Simulation summary

| Formula | Symmetry | Case | Functional | Remark | Result |
|---|---|---|---|---|---|
| BaO6Sc2Zr | Pmn21 | La(Ba) defect, substituted fraction x = 1/4 | DFT-r2SCAN | - | net magnetic moment of the simulation cell (spin only) 1 μ_B; maximum local spin moment 0.096 μ_B |
| Nb2WReSe8 | Pmm2 | In substituting for Re, 1 in 4 | DFT-r2SCAN | doubtful | net magnetic moment of the simulation cell (spin only) 6.966 μ_B |
| HfSe4Ti | Imma | neutral F(i) defect, 24-site supercell | optB88-vdW | doubtful | net magnetic moment of the simulation cell (spin only) 0.146 μ_B; maximum local spin moment 0.046 μ_B |
| RbLiCdS2 | I-4m2 | neutral Li-on-Cd antisite, 25-atom cell | DFT-r2SCAN | doubtful: the moment doesn't fit the electron count, so bands are partly filled on this k-mesh | net magnetic moment of the simulation cell (spin only) 0.707 μ_B; maximum local spin moment 0.071 μ_B |
| CsH6AsC2Se2 | C2/c | neutral V(As) defect, 48-site supercell | DFT (LDA) | - | net magnetic moment of the simulation cell (spin only) 1 μ_B; maximum local spin moment 0.264 μ_B |
| β-Ga2O3 | C2/m | Ca(Ga) defect (4-fold site), substituted fraction x = 1/12 | DFT-r2SCAN | - | net magnetic moment of the simulation cell (spin only) 1 μ_B; maximum local spin moment 0.193 μ_B |
| Ge5N8Zr | I-4 | neutral V(N) defect (next to 3 Ge), 28-site supercell | DFT-PBEsol | doubtful | net magnetic moment of the simulation cell (spin only) 0.479 μ_B; maximum local spin moment 0.042 μ_B |
| 1:2 ordered perovskite Ba3CaO9Ta2 | - | W(Ta) defect, substituted fraction x = 1/6 | vdW-DF2 | - | net magnetic moment of the simulation cell (spin only) 0.999 μ_B; maximum local spin moment 0.571 μ_B |
| AlBa3N3 | P63/m | neutral Al(i) defect, 42-site supercell | DFT-PBEsol | - | net magnetic moment of the simulation cell (spin only) 1 μ_B; maximum local spin moment 0.022 μ_B |
| Cl4Cs2F2Mn | I4/mmm | neutral H(i) defect, 36-site supercell | DFT-r2SCAN | - | net magnetic moment of the simulation cell (spin only) 13 μ_B; maximum local spin moment 2.759 μ_B |
| Sn6SiO8 | I-4m2 | Re substituting for Sn, 1 in 12 | DFT-r2SCAN | - | net magnetic moment of the simulation cell (spin only) 0.999 μ_B; maximum local spin moment 0.927 μ_B |
| Ca5VO6 | C2/m | N substituting for O (site 1 of 2), 1 in 24 | r²SCAN+rVV10 | not the ground state | net magnetic moment of the simulation cell (spin only) 11 μ_B; maximum local spin moment 2.404 μ_B |
| AgRhGeS4 | Imma | P substituting for S (next to 1 Ag, 1 Ge and 2 Rh), 1 in 16 | MS0 | doubtful: the moment doesn't fit the electron count, so bands are partly filled on this k-mesh | net magnetic moment of the simulation cell (spin only) 0.564 μ_B; maximum local spin moment 0.085 μ_B |
| Mg4STe3 | Pmm2 | P substituting for S, 1 in 4 | r²SCAN+D3(BJ)-ATM | - | net magnetic moment of the simulation cell (spin only) 1 μ_B; maximum local spin moment 0.482 μ_B |
| L12 MnPt3 | Pm-3m | Nb substituting for Pt, 1 in 24 | DFT-PBEsol | doubtful | net magnetic moment of the simulation cell (spin only) 32.59 μ_B |
| zinc-blende HgSe | - | Co(Hg) defect, dopant: Co, 6.25% | DFT-PBEsol | - | net magnetic moment of the simulation cell (spin only) 2.926 μ_B; maximum local spin moment 2.023 μ_B |
| Sr4Hf3ZrO12 | P-1 | P substituting for O (site 6 of 6), 1 in 24 | r²SCAN+D3(BJ) | - | net magnetic moment of the simulation cell (spin only) 1 μ_B; maximum local spin moment 0.483 μ_B |
| CCdN2 | R-3m | Ir(Cd) defect, substituted fraction x = 1/8 | DFT-PBEsol | doubtful | net magnetic moment of the simulation cell (spin only) 0.133 μ_B; maximum local spin moment 0.028 μ_B |
| CdCl5Cs3 | I4/mcm | neutral V(Cl) defect (6-fold site), 36-site supercell | AM05 | - | net magnetic moment of the simulation cell (spin only) 1 μ_B; maximum local spin moment 0.582 μ_B |
| GeSi6 | R-3m | Al(Ge) defect, substituted fraction x = 1/8 | DFT-r2SCAN | doubtful | net magnetic moment of the simulation cell (spin only) 0.481 μ_B; maximum local spin moment 0.047 μ_B |
| post-perovskite GeMgO3 | - | Ta(Mg) defect, substituted fraction x = 1/6 | DFT (LDA) | doubtful | net magnetic moment of the simulation cell (spin only) 0.338 μ_B; maximum local spin moment 0.114 μ_B |
| ClCrS | Pmmn | neutral Cu(i) defect, 24-site supercell | vdW-DF2 | - | net magnetic moment of the simulation cell (spin only) 25 μ_B; maximum local spin moment 3.016 μ_B |
| Al5As4Ga3Sb4 | P1 | Ti(Al) defect (site 1 of 5), substituted fraction x = 1/10 | PBEsol+SOC | doubtful: the moment doesn't fit the electron count, so bands are partly filled on this k-mesh | net magnetic moment of the simulation cell (spin only) 0.833 μ_B; maximum local spin moment 0.597 μ_B; magnitude of the largest atomic orbital magnetic moment 0.011 μ_B |
| ClF4K5 | R-3m | neutral V(K) defect (site 2 of 3), 40-site supercell | DFT-r2SCAN | - | net magnetic moment of the simulation cell (spin only) 1 μ_B; maximum local spin moment 0.283 μ_B |